Computed values

Zr$_{5}$BSn$_{3}$ (space group P6$_{3}$/mcm)
functional: r2SCAN meta-GGA
a-axis lattice constant: 8.552 Å
lattice parameter c: 5.831 Å
mass density: 7.401 g/cc
⟨d$_{NN}$⟩: 2.722 Å
minimum first-shell coordination distance d$_{min}$ of Sn: 2.967 Å
longest Sn–neighbour distance in the first coordination sphere: 3.711 Å

gallium sesquisulfide (space group Cm), +1.6% [001] uniaxial strain
functional: r2SCAN meta-GGA
calculated lowest direct bandgap: 1.902 eV
experiment: unstrained Ga2S3 (Cc): band gap 2.8 eV

NbRu$_{5}$CoAl$_{5}$ (space group I$\bar{4}$m2), external pressure of 12 GPa
functional: HSE06 hybrid DFT
average volume per atom: 12.7 Å^3/atom

YAgSi (space group P6$_{3}$/mmc)
functional: PET-OMat-S (machine-learned potential)
formation enthalpy: -0.56 eV/atom

Mg$_{4}$Sc$_{6}$HfZr (space group I4/mmm), (001) biaxial strain, ε = -1%
functional: DFT (PBEsol)
DOS near E$_{F}$ (about ±0.4 eV): 1.125 states/eV per atom
strain energy per atom: 1.026 meV per atom
average in-plane stress (σ$_{xx}$ + σ$_{yy}$)/2 (tensile > 0): -0.698 GPa

GaBP$_{2}$ (space group P3m1), (11$\bar{2}$0) biaxial strain, ε = +1.6%
functional: GW (G0W0 from r2SCAN)
calculated lowest direct bandgap: 1.290 eV

Cu$_{3}$AgGa$_{2}$Al$_{2}$Te$_{8}$ (space group C2), (001) biaxial strain, ε = -0.8%
functional: r2SCAN meta-GGA
strain energy per atom: 1.174 meV per atom
average in-plane stress (σ$_{xx}$ + σ$_{yy}$)/2 (tensile > 0): -0.813 GPa

KSrGeO$_{3}$F (space group P$\bar{6}$m2)
functional: DFT (PBEsol)
mass density: 3.333 g/cc
⟨d$_{NN}$⟩: 2.027 Å
a-axis lattice constant: 5.780 Å
lattice parameter c: 4.586 Å
average distance from the Ge site to its 3 nearest neighbors: 1.696 Å

Be$_{4}$CdS$_{5}$ (space group P3m1)
functional: SevenNet-0 (machine-learned potential)
formation enthalpy: -0.89 eV/atom

Nb$_{4}$MnRu (space group Pmma)
functional: r2SCAN meta-GGA
mass density: 9.129 g/cc
⟨d$_{NN}$⟩: 2.687 Å
a-axis lattice constant: 4.506 Å
b-axis length: 3.150 Å
lattice parameter c: 13.52 Å

Ag$_{2}$Te$_{2}$Se (space group C2/m), (001) biaxial strain, ε = -3%
functional: r2SCAN meta-GGA
average volume per atom: 25.6 Å^3/atom

germanium diselenide (space group I$\bar{4}$2d), (001) biaxial strain, ε = +0.8%
functional: TASK
reciprocal of the direction-averaged inverse hole effective mass: 0.658 mₑ

RuO4 (space group C2/c)
functional: PET-OMAD-S+D3(BJ) (machine-learned potential)
average volume per atom: 14.8 Å^3/atom

B2 quicklime, external pressure of 6 GPa
functional: DFT (PBEsol)
reciprocal of the direction-averaged inverse hole effective mass: 0.674 mₑ

HfZrPd12In2 (space group I4/mmm)
functional: r2SCAN meta-GGA
DOS near E$_{F}$ (about ±0.4 eV): 0.365 states/eV per atom
polycrystalline shear modulus in the Voigt-Reuss-Hill approximation: 70.77 GPa
Hill Young's modulus E$_{H}$: 186.8 GPa
stiffness matrix element C11: 280.1 GPa
stiffness matrix element C12: 99.77 GPa
stiffness matrix element C13: 139.7 GPa

RbVBr$_{6}$ (space group F$\bar{4}$3m), +3% [001] uniaxial strain
functional: HSE06 hybrid DFT
average volume per atom: 37.3 Å^3/atom